Calculated properties

crystal; space group; system; theory; ΔE between dopant acceptor level E_A and nearest band edge [eV]
KSr2Y2Ge2O8(AsO4); Ibca; Ga on Ge's site; derived from HSE06, and from the study of a defect (r²SCAN, against HSE06's band edges, with one trapped carrier's self-interaction removed); 1.61
Al2TlKAs4S10; P1, triclinic; germanium atom occupying an arsenic lattice site; derived from HSE06, and from the study of a defect (r²SCAN, against HSE06's band edges, with one trapped carrier's self-interaction removed); 1.18
BaGeN2; Cmce; Ga on Ge's site; derived from HSE06, and from the study of a defect (r²SCAN, against HSE06's band edges, with one trapped carrier's self-interaction removed); 0.56
RbGeOF; Pna21, orthorhombic; gallium atom occupying a germanium lattice site; derived from HSE06, and from the study of a defect (r²SCAN+rVV10, against HSE06's band edges); 2.07
NbAcO4; I41/a, tetragonal; zirconium atom occupying a niobium lattice site; derived from HSE06, and from the study of a defect (r²SCAN, against HSE06's band edges, with one trapped carrier's self-interaction removed); 1.34
Al2Mg15LiTe18; P-1, triclinic; sodium atom occupying a magnesium lattice site; derived from HSE06, and from the study of a defect (r²SCAN, against HSE06's band edges); 1.19
Bi7As9O24; P1; Ge on As's site; derived from HSE06, and from the study of a defect (r²SCAN+rVV10, against HSE06's band edges); 1.80
MgTe2O5; Pbcn, orthorhombic; antimony atom occupying a tellurium lattice site; derived from HSE06, and from the study of a defect (r²SCAN+rVV10, against HSE06's band edges, with one trapped carrier's self-interaction removed); 0.75
AlCsAs2SeS4; P1, triclinic; germanium atom occupying an arsenic lattice site; derived from HSE06, and from the study of a defect (r²SCAN, against HSE06's band edges, with one trapped carrier's self-interaction removed); 1.26